DFT results

Calculations on Co₂FePt₃ [Pmmm, No. 47] with WC (remark: doubtful: it includes the strain energy of another functional's geometry) yield a heat of formation of -0.1 eV/atom.
Calculations on As₂Ni₂Sr [I4/mmm, No. 139] (+3% (001) biaxial strain, out-of-plane dimension fixed) with DFT (PBE) yield an average DOS within approximately ±0.2 eV of the Fermi level of 0.634 states/eV per atom, an E_strain of 17.43 meV/atom and an average of the two in-plane principal stresses (tension taken as positive) of 4.833 GPa.
With r2SCAN meta-GGA, we obtain for As₂CCa₂Sc₂ [P6̄m2, No. 187] (under uniaxial strain of +3.6% in the [0001] direction) a minimum optical phonon frequency ω_min at the Γ point (imaginary modes negative) of 73.67 cm^-1.
Calculations on Ga2LuAlO6 [R3] (+2% uniaxial strain along [0001], other dimensions held) with DFT (PBE) yield an electron band mass of 0.30 m0.